Simulation summary

Q: What does r2SCAN+rVV10 give for Tl2PbHg2Se4 [No. 12]?
A: The EFG Vzz (Tl) is -3.46 ×10²¹ V/m², the asymmetry parameter η of the Tl EFG tensor is 0.52, the EFG Vzz (Pb) is 23.0 ×10²¹ V/m² and the asymmetry parameter η of the Pb EFG tensor is 0.05.